Computed values

W substitution for Al at the (101)[010] symmetric tilt GB in CuAl$_2$ (θ phase), area per solute atom of 0.92 nm² by RPBE (remark: not checked against measurements; a lower structure of the clean boundary exists) => E$_{seg}$ at the most stable segregation site, relative to a substitutional site in bulk CuAl$_2$ (negative if bound) -0.19 eV